DFT (PBE) predicts that a two-dimensional (2D) nanosheet of ordered SbTa$_{0.5}$Nb$_{0.5}$S$_4$ (-1% biaxial strain in its plane) has a lowest optical phonon at the zone centre (negative if imaginary) of -27.93 cm⁻¹.
optB88-vdW predicts that ordered Mg$_{0.5}$Zn$_{0.5}$O (P3m1) (+1% biaxial strain in the (0001) plane) has a lowest optical phonon at the zone centre (negative if imaginary) of 148.3 cm⁻¹.
GFN1-xTB (tight binding) gives Al4P3As (Amm2) a lowest optical phonon at the zone centre (negative if imaginary) of 69.51 cm⁻¹.
DFT (PBE) predicts that Ti2CO2 (I-4m2) (at 4 GPa) has a lowest optical phonon at the zone centre (negative if imaginary) of 164.0 cm⁻¹.
DFT (PBE) gives NbP (I41md) (at 2 GPa) a lowest optical phonon at the zone centre (negative if imaginary) of 180.9 cm⁻¹.
PBE+rVV10L predicts that ScMgKN$_2$ (P-4m2) (+1.6% uniaxial strain along [001]) has a lowest optical phonon at the zone centre (negative if imaginary) of 50.48 cm⁻¹.
rVV10 gives ordered W$_{0.5}$Mo$_{0.5}$SeTe (P3m1) (+1.5% biaxial strain in the (0001) plane) a lowest optical phonon at the zone centre (negative if imaginary) of 14.00 cm⁻¹.
SevenNet-0 (machine-learned potential) gives ordered Cd$_{0.75}$Zn$_{0.25}$Se$_{0.5}$Te$_{0.5}$ (P3m1) a lowest optical phonon at the zone centre (negative if imaginary) of 23.68 cm⁻¹.
PET-OMat-S (machine-learned potential) gives MnCrB$_8$ (C2/m) a lowest optical phonon at the zone centre (negative if imaginary) of 243.8 cm⁻¹.
PET-MAD-S 1.6 (machine-learned potential) predicts that strontium magnesium fluoride (Pmn2$_1$) has a lowest optical phonon at the zone centre (negative if imaginary) of -145.1 cm⁻¹.
PET-OMAD-S (machine-learned potential) gives fluorite-type cobalt disilicide (Fm-3m) (+1% uniaxial strain along [111], other dimensions held) a lowest optical phonon at the zone centre (negative if imaginary) of 320.1 cm⁻¹.
Experiment gives TiO2 (anatase, I41/amd) a refractive index of 2.6 (at 589 nm, single listed index). Experiment gives TiO2 (phase not stated) a size of the birefringence of 0.287 (single crystal). Experiment gives TiO2 (rutile, P42/mnm) an electronic permittivity of 7. DFT (PBEsol) gives titanium dioxide (P3$_1$21) a lowest optical phonon at the zone centre (negative if imaginary) of 16.31 cm⁻¹, a mean electronic relative permittivity of 3.664, a long-wavelength refractive index (mean over directions) of 1.914 and a birefringence (extraordinary less ordinary index) of 0.036.
DFT-LDA gives Zr$_2$N$_2$S (P6$_3$/mmc) (+3% uniaxial strain along [1-100]) a lowest optical phonon at the zone centre (negative if imaginary) of 70.53 cm⁻¹, a mean electronic relative permittivity of 9.806 and a long-wavelength refractive index (mean over directions) of 3.131.
DFT (PBEsol) gives TiCdPAs (R3m) (+1% biaxial strain in the (0001) plane) a lowest optical phonon at the zone centre (negative if imaginary) of 50.01 cm⁻¹.
PBE+D3(BJ) predicts that Cd4Te3Se (P-43m) (+1.5% biaxial strain in the (111) plane) has a lowest optical phonon at the zone centre (negative if imaginary) of 32.68 cm⁻¹.
DFT (PBEsol) predicts that ilmenite-type LiNbO3 (R-3) (-2.4% biaxial strain in the (0001) plane) has a lowest optical phonon at the zone centre (negative if imaginary) of 171.3 cm⁻¹.
EAM (force field) gives B2 NiAl (Pm-3m) (+1.5% biaxial strain in the (001) plane) a lowest optical phonon at the zone centre (negative if imaginary) of 315.7 cm⁻¹.
DFT-LDA gives SnSi$_2$Ge$_3$ (I-4m2) (+3% biaxial strain in the (001) plane, other dimensions held) a lowest optical phonon at the zone centre (negative if imaginary) of 70.01 cm⁻¹.
PET-OMat-S (machine-learned potential) predicts that L12 PtNi$_3$ has a lowest optical phonon at the zone centre (negative if imaginary) of 152.8 cm⁻¹.
DFT (PBE) gives B2 RuAl (Pm-3m) (+2% biaxial strain in the (111) plane) a lowest optical phonon at the zone centre (negative if imaginary) of 277.8 cm⁻¹.
PET-MAD-S 1.6+D3(BJ) (machine-learned potential) gives a two-dimensional (2D) nanosheet of GeAsSe (+2% biaxial strain in its plane) a lowest optical phonon at the zone centre (negative if imaginary) of 34.42 cm⁻¹.
DFT (PBEsol) gives TaSiAs (P4/nmm) a lowest optical phonon at the zone centre (negative if imaginary) of 93.56 cm⁻¹.
MACE-MPA-0 (machine-learned potential) gives ordered Ge$_{0.5}$Sn$_{0.5}$Pb$_2$C$_2$ (Imm2) a lowest optical phonon at the zone centre (negative if imaginary) of 27.09 cm⁻¹.
DFT (PBEsol) predicts that Al$_2$BiScO$_6$ (P4/mmm) has a lowest optical phonon at the zone centre (negative if imaginary) of -281.0 cm⁻¹.